Calculated properties

Q: What does HISS give for a vacant Si site near the interface of SiO2 on 4H-SiC(1-100) (at a depth of 3.8 Å in the 4H-SiC from interface 2, site bound to 4 C) (remark: one site in one model; one charge is only metastable; the same calculation in HSE06 missed its lab check)?
A: The E(-3/-4) − E_V in terms of the 4H-SiC valence band edge is 3.82 eV.